## Ta5V5Ge6 (space group Amm2), Sn substituting for Ge (site 2 of 4), 1 in 12
r²SCAN+SOC results
DOS within ~0.4 eV of EF: 0.603 states/eV per atom

## LaAu2Ge2 (space group I4/mmm), Cd-for-Au substitution, 1-in-10 replacement
vdW-DF2 results
DOS within ~0.4 eV of EF: 0.311 states/eV per atom

## Ca3LaTi4O12 (space group Pm), F-for-O substitution (site 4 of 8), 1-in-24 replacement
DFT-LDA results
DOS within ~0.4 eV of EF: 0.271 states/eV per atom

## Zr2V3Ir (space group R-3m), Pt substituting for Ir, 25% Pt
r²SCAN+SOC results
remark: doubtful: the average over energy may be far from the value at the Fermi level itself, and can even change the other way
DOS within ~0.4 eV of EF: 0.804 states/eV per atom